Computed values

At the ωB97M-V//r2SCAN+rVV10 level, the reaction O-Si(nPr)Cl2* + H2O → O-Si(nPr)Cl(OH)* + HCl (co-reactant's ligand exchange; following O-H* + Si(nPr)Cl3 → O-Si(nPr)Cl2* + HCl; the grafted Si is bonded to one O of the surface) on low-cristobalite SiO2(101) with 4.9 single silanol groups per square nanometre (1.63 nm² surface cell) (remark: not checked against measurements) shows an adsorption energy prior to reaction, negative for binding of -0.55 eV, a ΔE_rxn from the separated reactants to the separated products of -0.29 eV, an energy change from the separated reactants to the separated products, at the energetically preferred site found of -0.36 eV, a reaction energy ΔE, separated reactants → adsorbed products (before desorption) of -0.67 eV and an energy cost of desorbing the gaseous product from the surface of 0.37 eV. At the RPBE//r2SCAN+rVV10 level, the etch step (*Si)2SiCl2 + F(g) → (*Si)SiCl2F + *Si• (F• breaking the Si-Si back bond; once the site has reacted with 1 Cl2) on (111) surface of silicon with one Cl atop every top-layer Si atom (1.15 nm² surface cell) (remark: not checked against measurements; an adsorbed atom starts beneath the surface; includes the strain of a crowded layer) shows a pre-reaction adsorption energy, negative for a bound state of -0.54 eV. According to r2SCAN+rVV10, the etch step F2(g) → 2 F (together on a further Si), with the surface's Ge-Si and Si-F parted (the first reaction of F2 near the Ge-Si back bond of (*Si)GeF3; once the site has reacted with 2 F2) on Si0.5Ge0.5(100)(2×1) with one F per dimer atom (Si site, starting bonds (Å): Si 2.35, Si 2.37, Si 2.37, Ge 2.38, cell 1.22 nm²) (remark: not checked against measurements; one random arrangement of the alloy) has a pre-reaction adsorption energy, negative for a bound state of -0.18 eV and a reaction energy relative to the separated reactants of -6.96 eV. According to r2SCAN+rVV10, the reaction SiHCl3(g) → SiHCl2* + Cl* (dissociative adsorption) at two bonded surface atoms (bare Ge and bare Ge) on H/Ge(110) surface, H-covered everywhere but the reaction site (1.36 nm² surface cell) (remark: not checked against measurements) has an adsorption energy prior to reaction, negative for binding of -0.36 eV and a reaction energy from separated reactants to product of -1.59 eV.